Computed values

At the PBEsol level, Sc3In2N5(110) surface (C2/m, no. 12) (9.1 Å slab) shows a mean NN distance of 2.111 Å, a slab thickness d between the centres of the outermost atoms of 8.454 Å and a closest atom–atom distance of 1.967 Å.

According to PBEsol, cementite-type Pd3P(010) surface (7.4 Å slab) has a mean NN distance of 2.281 Å, a slab thickness d between the centres of the outermost atoms of 5.971 Å and a closest atom–atom distance of 2.267 Å.

At the PBEsol level, Ge3Si3C2(11-20) surface (P3m1, no. 156) (8.4 Å slab) shows a mean NN distance of 2.064 Å, a slab thickness d between the centres of the outermost atoms of 8.125 Å and a closest atom–atom distance of 1.828 Å.

According to PBE, a (11-20)-oriented slab of PdTe (approximately 10 Å thick, with Ca on the outermost Pd sites) has a mean NN distance of 2.822 Å, a geometric thickness (center to center of the outermost atoms) of 9.256 Å and a nearest-neighbor distance between a substituted site and the rest of the film of 2.983 Å.

At the r2SCAN level, CuAl2-type Zr2Rh(101) surface (6.3 Å slab) shows a mean NN distance of 2.651 Å, a slab thickness d between the centres of the outermost atoms of 4.665 Å and a closest atom–atom distance of 2.613 Å.

At the PBEsol level, AuAgIn(11-20) surface (R3m, no. 160) (6.2 Å slab) shows a mean NN distance of 2.725 Å, a slab thickness d between the centres of the outermost atoms of 5.226 Å and a closest atom–atom distance of 2.673 Å.

According to PBEsol, Al4BSb5(100) surface (Imm2, no. 44) (4.2 Å slab) has a mean NN distance of 2.463 Å, a slab thickness d between the centres of the outermost atoms of 2.976 Å and a closest atom–atom distance of 2.197 Å.

At the r2SCAN level, the (110) surface of HfTaNbC3 (I4mm) (4.5 Å film) shows a mean NN distance of 2.174 Å, a slab thickness d between the centres of the outermost atoms of 2.316 Å and a closest atom–atom distance of 2.124 Å.

At the PBEsol level, ZrNbCN(11-20) surface (R3m, no. 160) (8.0 Å slab) shows a mean NN distance of 2.120 Å, a slab thickness d between the centres of the outermost atoms of 6.363 Å and a closest atom–atom distance of 2.044 Å.

According to PBEsol, the (001) surface of GeSiO4 (C2) (19.0 Å film) has a mean NN distance of 1.666 Å, a slab thickness d between the centres of the outermost atoms of 19.28 Å and a closest atom–atom distance of 1.629 Å.

According to r2SCAN, MgSc2Ga2(100) surface (P4/mbm, no. 127) (3.6 Å slab) has a mean NN distance of 2.766 Å, a slab thickness d between the centres of the outermost atoms of 2.079 Å and a closest atom–atom distance of 2.757 Å.

According to PBE, B2 YCu(110) surface (7.4 Å slab) has a mean NN distance of 2.927 Å, a slab thickness d between the centres of the outermost atoms of 4.917 Å and a closest atom–atom distance of 2.843 Å.

At the PBEsol level, a (001)-oriented slab of Mo (approximately 8 Å thick, with Nb on the outermost Mo sites) shows a mean NN distance of 2.692 Å, a geometric thickness (center to center of the outermost atoms) of 6.196 Å and a nearest-neighbor distance between a substituted site and the rest of the film of 2.686 Å.

According to PBEsol, Ni2MnGa(100) surface (I4/mmm, no. 139) (3.7 Å slab) has a mean NN distance of 2.408 Å, a slab thickness d between the centres of the outermost atoms of 2.209 Å and a closest atom–atom distance of 2.405 Å.

At the r2SCAN level, the (100) surface of CdHgZnTe3 (Imm2) (4.5 Å film) shows a mean NN distance of 2.676 Å, a slab thickness d between the centres of the outermost atoms of 3.090 Å and a closest atom–atom distance of 2.573 Å.

According to PBE+D3(BJ), a two-dimensional (2D) nanosheet of BiSbS3 (Cm, no. 8) (1L) has a mean NN distance of 2.556 Å, a geometric thickness (center to center of the outermost atoms) of 6.605 Å, a lattice parameter a of 3.838 Å and a b-axis length of 14.15 Å.

According to r2SCAN, Ba2S3(110) surface (I41md, no. 109) (4.2 Å slab) has a mean NN distance of 2.616 Å, a slab thickness d between the centres of the outermost atoms of 2.055 Å and a closest atom–atom distance of 2.110 Å.

At the PBE level, Na3ScCl6(010) surface (P21/c, no. 14) (10.8 Å slab) shows a mean NN distance of 2.549 Å, a slab thickness d between the centres of the outermost atoms of 9.926 Å and a closest atom–atom distance of 2.382 Å.

According to PBE, PbGe(110) surface (F-43m, no. 216) (11.4 Å slab) has a mean NN distance of 2.781 Å, a slab thickness d between the centres of the outermost atoms of 9.782 Å and a closest atom–atom distance of 2.755 Å.

According to PBE, a (100)-oriented slab of Pt3Au2Cu (ca. 9 Å thick, in the ordered crystal's own setting, outermost Au sites occupied by In) has a mean NN distance of 2.688 Å, a geometric thickness (center to center of the outermost atoms) of 7.500 Å and a nearest-neighbor distance between a substituted site and the rest of the film of 2.833 Å.

According to PBEsol, a (110)-oriented slab of ZrSnS4 (roughly 8 Å in thickness, a {100} face of the cubic parent, outermost sulfur substituted with selenium) has a mean NN distance of 2.456 Å, a geometric thickness (center to center of the outermost atoms) of 6.208 Å and a nearest-neighbor distance between a substituted site and the rest of the film of 2.513 Å.

According to PBEsol, chalcopyrite AgGaS2(110) surface (4.0 Å slab) has a mean NN distance of 2.286 Å, a slab thickness d between the centres of the outermost atoms of 3.086 Å and a closest atom–atom distance of 2.238 Å.

At the PBEsol level, a (001)-oriented slab of AlAs (approximately 8 Å thick, with Ga on the outermost Al sites) shows a mean NN distance of 2.612 Å, a geometric thickness (center to center of the outermost atoms) of 5.348 Å and a nearest-neighbor distance between a substituted site and the rest of the film of 2.594 Å.

At the PBE level, TiSb2(101) surface (I4/mcm, no. 140) (8.8 Å slab) shows a mean NN distance of 2.803 Å, a slab thickness d between the centres of the outermost atoms of 7.290 Å and a closest atom–atom distance of 2.773 Å.

According to LDA, wurtzite InSb(11-20) surface (P63mc, no. 186) (6.8 Å slab) has a mean NN distance of 2.788 Å, a slab thickness d between the centres of the outermost atoms of 5.068 Å and a closest atom–atom distance of 2.771 Å.

At the PBEsol level, the (110) surface of FeRu (P4/mmm) (7.3 Å film) (remark: doubtful) shows a mean NN distance of 2.397 Å, a slab thickness d between the centres of the outermost atoms of 5.406 Å and a closest atom–atom distance of 2.374 Å.

According to PBE, MgSiO3 ilmenite(0001) surface (9.1 Å slab) has a mean NN distance of 1.829 Å, a slab thickness d between the centres of the outermost atoms of 7.450 Å and a closest atom–atom distance of 1.765 Å.

At the PBE+D3(BJ) level, a sheet of In4Te2SeS (Pm) (1 layer) shows a mean NN distance of 2.668 Å, a geometric thickness (center to center of the outermost atoms) of 5.814 Å, a lattice parameter a of 4.133 Å and a b-axis length of 7.106 Å.

At the PBEsol level, RuCoPtNi(110) surface (P4mm, no. 99) (3.7 Å slab) shows a mean NN distance of 2.423 Å, a slab thickness d between the centres of the outermost atoms of 1.964 Å and a closest atom–atom distance of 2.400 Å.

According to PBE, CuInTe2(010) surface (C2/m, no. 12) (6.2 Å slab) has a mean NN distance of 2.734 Å, a slab thickness d between the centres of the outermost atoms of 5.000 Å and a closest atom–atom distance of 2.617 Å.

At the PBEsol level, CsErSe4(100) surface (P4/nbm, no. 125) (6.1 Å slab) (remark: not the ground state) shows a mean NN distance of 2.665 Å, a slab thickness d between the centres of the outermost atoms of 4.954 Å and a closest atom–atom distance of 2.390 Å.

At the PBEsol level, the (100) surface of MgGaN (P4/nmm) (6.3 Å film) shows a mean NN distance of 1.914 Å, a slab thickness d between the centres of the outermost atoms of 5.276 Å and a closest atom–atom distance of 1.806 Å.